First-principles data

| formula | symmetry | system | method | remark | E_form [eV] |
|---|---|---|---|---|---|
| NiFe | Fmmm | neutral Ni vacancy (next to 6 Fe and 6 Ni), 32-atom cell, Ni-rich | DFT (r2SCAN) | doubtful: it includes the strain energy of another functional's geometry | 1.65 |
| ordered Zr0.5Ti0.5N | P3m1, no. 156 | neutral nitrogen vacancy (V_N), 36-atom cell, from the pure elements | DFT (PBE) | - | 2.78 |
| In6SSe5 | P1, no. 1 | neutral lithium interstitial (Li_i), 36-atom cell, from the pure elements | PBE+D3(BJ) | doubtful | -0.70 |
| TaMoS2Se2 | P-6m2 | neutral Se-on-Mo antisite, 24-atom cell, from the pure elements | PBE+D3(BJ) | - | 4.77 |
| ordered InAl0.5Ga0.5S3 | R3, no. 146 | neutral gallium-on-indium antisite defect (Ga_In) (site 2 of 2), 30-atom cell, from the pure elements | PBEsol+D3(BJ) | doubtful: it includes the strain energy of another functional's geometry | 0.21 |
| indium nitride | - | neutral hydrogen interstitial (H_i), 36-atom cell, N-rich | PET-OMat-S (machine-learned potential) | - | 0.52 |
| ordered In0.5Ga0.5Te | P-6m2, no. 187 | neutral gallium-on-tellurium antisite defect (Ga_Te) (next to 3 In), 32-atom cell, from the pure elements | PBE+D4 | doubtful: it includes the strain energy of another functional's geometry | 2.00 |
| rock-salt HfN | Fm-3m | neutral N interstitial, 32-atom cell, Hf-rich | PET-OMAD-S (machine-learned potential) | - | 7.06 |
| ordered Sb2Se0.5Te2.5 | C2/m, no. 12 | neutral tellurium vacancy (V_Te) (site 1 of 3), 30-atom cell, from the pure elements | PET-OMat-S+D3(BJ) (machine-learned potential) | - | 1.66 |
| ordered Ga0.5Al0.5P | R3m, no. 160 | neutral oxygen interstitial (O_i), 28-atom cell, from the pure elements | PBEsol+D3(BJ) | doubtful: it includes the strain energy of another functional's geometry | -2.11 |
| BiSbSe3 | R3m | neutral Bi-on-Sb antisite, under -0.5% of biaxial strain in the (0001) plane, 35-atom cell, from the pure elements | PBEsol+D3 | doubtful: it includes the strain energy of another functional's geometry | -0.32 |
| silica | P-1, no. 2 | neutral oxygen vacancy (V_O) (site 2 of 3), 36-atom cell, O-rich | SevenNet-l3i5 (machine-learned potential) | - | 5.52 |
| AuGa2 | Fm-3m | neutral H interstitial, 24-atom cell, Ga-rich | DFT (LDA) | doubtful: it includes the strain energy of another functional's geometry | 0.58 |
| ordered Sc0.8Al0.2N | R-3m, no. 166 | neutral nitrogen vacancy (V_N) (site 2 of 3), 40-atom cell, from the pure elements | PET-OMat-S (machine-learned potential) | - | 3.79 |
| KMgP | P4/nmm, no. 129 | neutral phosphorus self-interstitial (P_i), 24-atom cell, from the pure elements | DFT (PBEsol) | - | 1.83 |
| orthorhombic ruthenium diboride | - | neutral oxygen interstitial (O_i), 24-atom cell, B-rich | DFT (r2SCAN) | - | 1.04 |